DFT results

At the MS0 level, La incorporated on the Ba sublattice in BaI2O6 (C2/c, monoclinic) (1 in 4) (remark: doubtful: it includes the strain energy of another functional's geometry) shows a substitution energy of -0.05 eV.

At the MACE-MPA-0 (machine-learned potential) level, Re substituting for Ta (7-fold site) in Ta3B4 (Immm) (1 in 15) shows a substitution energy of 1.14 eV.

According to HSE06, Si incorporated on the O sublattice in rutile-type RuO2 (1 in 16) has a substitution energy of 5.71 eV.

According to MACE-MPA-0 (machine-learned potential), Sb substituting for Ta (site 2 of 2) in Ta2NbWS8 (P3m1) (1 in 6) (remark: doubtful: it includes the strain energy of another functional's geometry) has a substitution energy of 4.34 eV.

According to PET-OMat-S (machine-learned potential), Te incorporated on the Sb sublattice in Cs2K2ZnSb2 (R-3m, rhombohedral) (1 in 8) has a substitution energy of -0.81 eV.

At the PBEsol level, In incorporated on the Sb sublattice (next to 1 Au, 2 Pd and 1 Sb) in Pd3AuSb8 (R-3, rhombohedral) (1 in 16) shows a substitution energy of 0.27 eV.

According to HSE06, N incorporated on the Te sublattice (3-fold site) in Mo3Te4 (R-3, rhombohedral) (1 in 16) (remark: doubtful: it includes the strain energy of another functional's geometry) has a substitution energy of 1.08 eV.

According to HSE06, Si incorporated on the Ge sublattice in CdZnGeO4 (I2_12_12_1, orthorhombic) (1 in 4) (remark: doubtful: it includes the strain energy of another functional's geometry) has a substitution energy of -3.47 eV.

According to LAK, Bi incorporated on the Te sublattice (site 2 of 4) in Ge7SSe2Te4 (Cm, monoclinic) (1 in 12) (remark: doubtful: it includes the strain energy of another functional's geometry) has a substitution energy of 0.75 eV.

At the PBEsol level, Nb substituting for Mo (next to 2 V and 6 W) in VW5Mo6 (Immm) (1 in 12) (remark: doubtful: it relaxed to a cell whose proportions differ from the given one's by over 8%) shows a substitution energy of -0.07 eV.

At the r2SCAN level, Mo substituting for Rh in TiRh3 (Pm-3m) (1 in 24) shows a substitution energy of 0.95 eV.

At the PET-OMat-S+D3(BJ) (machine-learned potential) level, Cd incorporated on the In sublattice in Y2Sc3InN6 (P4mm, tetragonal) (1 in 4) shows a substitution energy of 0.97 eV.